Simulation summary

Crystal; Case; Functional; Remark; Result
SiHCl3 adsorbed on fluorinated wurtzite ZnO(10-10), with 11.9 F per nm²; coverage 0.75 per nm², intact; HSE06-D3//r2SCAN+rVV10; "not checked against measurements; the surface is metastable, as it has a lower form; at best metastable, as a reacted form is lower in r2SCAN+rVV10"; E_slab+ads − E_slab − E_ads,free -0.54 eV
wurtzite GaN with Gd on 41.7% of the cation sites; stress-free, one quasi-random Ga28Gd20N48 cell, single domain; GGA-PBEsol; the same calculation in r2SCAN+rVV10 missed its lab check; "piezoelectric coefficient d33 19.7 pm/V; piezoelectric coefficient d31 -9.0 pm/V; piezoelectric coefficient d15 -7.2 pm/V; thin-film piezoelectric coefficient d33,f along c, substrate-clamped 8.97 pm/V"
bare ruthenium(0001); "tricarbonyl(trimethylenemethane)ruthenium adsorbed on a full inhibitor layer of acetylacetone (enol) (bound by Hacac → C5H7O2* + ½ H2; 2.5 per nm²), less one molecule per cell,, 1.57 nm² supercell"; rev-vdW-DF2//r2SCAN+rVV10; "not checked against measurements; it binds more strongly between the inhibitors"; non-dissociative adsorption energy (negative if bound) -0.64 eV
amorphous In-Ga-Zn oxide (In:Ga:Zn = 2:1:1); "Ga atom (bonded to 5 O; 3.81 Å from the defect) at interstitial H (charge +1; as a hydroxyl; nearest metals In at 2.6 Å, In at 2.7 Å, In at 2.7 Å, Zn at 2.8 Å and Ga at 3.2 Å)"; r²SCAN; "not checked against measurements; a learned potential made the glass; without the cell's charged background, about 0.2 eV higher per unit of positive charge; with the core hole its sign may differ"; "initial-state gallium 1s core-electron binding energy minus its mean value in the film without defects -0.21 eV; initial-state Ga 1s core-level binding energy shift relative to the same atom in the defect-free structure 0.15 eV"